BLa2Pd4Pt2 (space group I4/mmm) (-2% biaxial strain in the (001) plane) was studied in OFR2, where its average DOS within approximately ±0.2 eV of the Fermi level equals 0.384 states/eV per atom.
ordered Zr0.5Ti0.5PdSi2 (space group Pm) (+1.5% biaxial strain in the (001) plane) was studied in DFT (LDA), where its average DOS within approximately ±0.2 eV of the Fermi level equals 0.422 states/eV per atom.
Within rev-vdW-DF2+U, Bi2O6ScTi (space group R3) (remark: doubtful: a missing or small moment may come from starting with too little spin, or none) is found to have an average DOS within approximately ±0.2 eV of the Fermi level of 0.205 states/eV per atom.
L12 FePt3 (space group Pm-3m) was studied in SCAN+rVV10 (remark: not the ground state), where its average DOS within approximately ±0.2 eV of the Fermi level equals 0.806 states/eV per atom, its mean carrier speed at the Fermi energy equals 4.264 10⁵ m/s, its spin polarization near EF equals -19.90 % and its maximum spin magnetic moment on a single atom equals 3.508 Bohr magnetons. Measurements on it find an ordered moment of 3.3 μB (Cu3Au type, for Fe, 0 K, saturation moment).
Within vdW-DF2, Ti3Mo4 (space group I4/mmm) (at 10 GPa) is found to have an average DOS within approximately ±0.2 eV of the Fermi level of 1.140 states/eV per atom.
Within DFT (LDA), ordered Ta1.5Nb1.5W (space group Imm2) is found to have an average DOS within approximately ±0.2 eV of the Fermi level of 1.068 states/eV per atom.
Within DFT-PBEsol, AsCu3S4 (space group P-43m) (+1% uniaxial strain along [001]) is found to have an average DOS within approximately ±0.2 eV of the Fermi level of 0.315 states/eV per atom, an E_strained − E_unstrained of 0.215 meV/atom and an axial stress under uniaxial loading (tensile positive) of 0.522 GPa.
Pd3Au2Ga2 (space group C2/m) (-1% uniaxial strain along [001]) was studied in DFT-r2SCAN (remark: doubtful: the cells may differ in a second way, such as a distortion that only some of them made, so their differences needn't come from the stated change), where its average DOS within approximately ±0.2 eV of the Fermi level equals 0.331 states/eV per atom, its E_strained − E_unstrained equals -4.136 meV/atom and its axial stress under uniaxial loading (tensile positive) equals 0.234 GPa.
Within DFT-PBEsol, Co3Fe4Pd (space group I4/mmm) is found to have an average DOS within approximately ±0.2 eV of the Fermi level of 0.776 states/eV per atom, a spin polarization near EF of -63.46 % and a maximum spin magnetic moment on a single atom of 2.730 Bohr magnetons.
Within DFT-PBEsol, CoV3 (space group Pm-3n) (-3% uniaxial strain along [001], other dimensions held) is found to have an average DOS within approximately ±0.2 eV of the Fermi level of 0.774 states/eV per atom, an E_strained − E_unstrained of 16.30 meV/atom and an axial stress under uniaxial loading (tensile positive) of -14.82 GPa.
Within DFT-PBEsol, InIrLi2 (space group I4/mmm) (remark: doubtful) is found to have an average DOS within approximately ±0.2 eV of the Fermi level of 0.375 states/eV per atom and a mean carrier speed at the Fermi energy of 7.184 10⁵ m/s.
Co2Si6Ti (space group P-3m1) was studied in revTPSS, where its average DOS within approximately ±0.2 eV of the Fermi level equals 0.352 states/eV per atom.
Within DFT-HSE06, NbRu2Li (space group Fm-3m) (on the lattice of NbRu2Zn) is found to have an average DOS within approximately ±0.2 eV of the Fermi level of 0.551 states/eV per atom and a mean carrier speed at the Fermi energy of 5.498 10⁵ m/s.
Fe3Mn2NiPt2 (space group Pmm2) (at 6 GPa) was studied in DFT-r2SCAN (remark: not the ground state), where its average DOS within approximately ±0.2 eV of the Fermi level equals 0.617 states/eV per atom, its spin polarization near EF equals -51.28 % and its maximum spin magnetic moment on a single atom equals 3.841 Bohr magnetons.
As2CaCu2Mg (space group P-3m1) (on the lattice of CaMgCu2P2) was studied in optPBE-vdW, where its average DOS within approximately ±0.2 eV of the Fermi level equals 0.070 states/eV per atom.
Fe2Ni3PdRe4 (space group P4mm) was studied in DFT-r2SCAN, where its average DOS within approximately ±0.2 eV of the Fermi level equals 0.847 states/eV per atom, its spin polarization near EF equals 17.72 % and its maximum spin magnetic moment on a single atom equals 2.680 Bohr magnetons.